Simulation summary

Formula & Symmetry & Case & Method & Remark & Result \\
\hline
PdS & P42/mmc & (101) surface, 15.1 Å film & HISS & - & electron affinity 4.94 eV \\
Cr$_2$As & No. 129 & Mn replacing Cr (9-fold site), site fraction 1/16 & DFT-r2SCAN & doubtful: the result may have an error that comes from the set-up or the analysis & total spin magnetic moment of the cell 0.723 μB \\
SrMg2As2 & P-3m1 & (10-11) surface, 10.1 Å film & rSCAN & - & valence band maximum below the vacuum level 4.05 eV \\
In$_2$Ga$_6$As$_6$BiP & No. 6 & - & DFT-r2SCAN & - & mean interatomic distance between phosphorus and its 4 nearest neighbouring atoms 2.492 angstrom; mean interatomic distance between bismuth and its 4 nearest neighbouring atoms 2.734 angstrom \\